Compound  Symmetry  Case  Functional  Remark  Result
famatinite Cu3SbS4  I-42m  -1.5% biaxial strain in the (100) plane  DFT-LDA  -  density of states within about 0.2 eV of the Fermi level 0.255 states/eV per atom; energy relative to the unstrained cell 2.347 meV/atom; mean in-plane stress, positive in tension -1.374 GPa
Nb3Sn (niobium-tin)  Pm-3m  at a pressure of 3 GPa  r2SCAN meta-GGA  -  density of states within about 0.2 eV of the Fermi level 0.932 states/eV per atom; mean Fermi velocity 3.101 10⁵ m/s
Si2CGe  R3m  -  PBE+D3  -  density of states within about 0.2 eV of the Fermi level 0.093 states/eV per atom
HfZr2Ga  Fm-3m  -  r²SCAN+rVV10  -  density of states within about 0.2 eV of the Fermi level 1.318 states/eV per atom; mean Fermi velocity 2.544 10⁵ m/s
WC-type niobium nitride  -  under biaxial strain of +3% in the (0001) plane  DFT-LDA  -  density of states within about 0.2 eV of the Fermi level 0.150 states/eV per atom
LiGaSTe  Fmmm  at 1 GPa  r2SCAN meta-GGA  -  density of states within about 0.2 eV of the Fermi level 0.415 states/eV per atom
InCuO  Cmme  at 6 GPa  PBE+D3(BJ)  doubtful  density of states within about 0.2 eV of the Fermi level 0.149 states/eV per atom
Pb4AuPd  I422  under biaxial strain of +2.4% in the (001) plane  TPSS  -  density of states within about 0.2 eV of the Fermi level 0.464 states/eV per atom
CuRu2  P4/mmm  -  GGA-PBE  -  density of states within about 0.2 eV of the Fermi level 1.526 states/eV per atom; mean Fermi velocity 3.730 10⁵ m/s
NbHfCN  R3m  -3% axial strain in the [1-100] direction  GGA-PBE  -  density of states within about 0.2 eV of the Fermi level 0.326 states/eV per atom; mean Fermi velocity 6.592 10⁵ m/s; energy relative to the unstrained cell 14.30 meV/atom; uniaxial stress, positive in tension -13.27 GPa
Bi2ZrMg  R-3m  -0.5% axial strain in the [0001] direction  r2SCAN meta-GGA  -  density of states within about 0.2 eV of the Fermi level 0.330 states/eV per atom; mean Fermi velocity 5.339 10⁵ m/s
ordered ReS0.5Se1.5  P3m1  -  r²SCAN+rVV10  -  density of states within about 0.2 eV of the Fermi level 0.712 states/eV per atom
ordered ZrS0.5Se1.5  P3m1  -  vdW-DF-cx  doubtful  density of states within about 0.2 eV of the Fermi level 0.200 states/eV per atom
Cd2Li2NP  R3m  -  r²SCAN+rVV10  -  density of states within about 0.2 eV of the Fermi level 0.034 states/eV per atom
ZrTiSi2  Pmmn  -  r2SCAN meta-GGA  -  density of states within about 0.2 eV of the Fermi level 0.394 states/eV per atom
NiPtFe  P3m1  under biaxial strain of +1% in the (0001) plane  GGA-PBEsol  -  density of states within about 0.2 eV of the Fermi level 0.876 states/eV per atom; mean Fermi velocity 3.996 10⁵ m/s; spin polarisation near the Fermi level -58.26 %; largest spin moment on one atom 2.826 μB; energy relative to the unstrained cell 3.183 meV/atom; mean in-plane stress, positive in tension 4.584 GPa
VRu2Hf2N5  I4/mmm  -  PW91  doubtful: the cells may be in different spin or electronic states, so their differences needn't come from the stated change  density of states within about 0.2 eV of the Fermi level 0.565 states/eV per atom
TiCoNi2Al4  Pm  -  GGA-PBEsol  -  density of states within about 0.2 eV of the Fermi level 0.584 states/eV per atom
RuO2 (ruthenium dioxide)  P42/mnm  -  rSCAN  -  density of states within about 0.2 eV of the Fermi level 0.531 states/eV per atom
Bi3GaIn2  Imm2  -  PBE+D3(BJ)  doubtful  density of states within about 0.2 eV of the Fermi level 0.102 states/eV per atom
ordered W0.5Mo0.5OS  P-6m2  at a pressure of 6 GPa  vdW-DF2  -  density of states within about 0.2 eV of the Fermi level 0.167 states/eV per atom
SnZnCu2O4  P-3m1  -  DFT-LDA  -  density of states within about 0.2 eV of the Fermi level 0.570 states/eV per atom; largest spin moment on one atom 0.000 μB
NbSe2 (niobium diselenide)  -  2D slab  SCAN  -  density of states within about 0.2 eV of the Fermi level 0.874 states/eV per atom
CuTi  P-6m2  at a pressure of 4.5 GPa  GGA-PBEsol  -  density of states within about 0.2 eV of the Fermi level 1.009 states/eV per atom; mean Fermi velocity 3.065 10⁵ m/s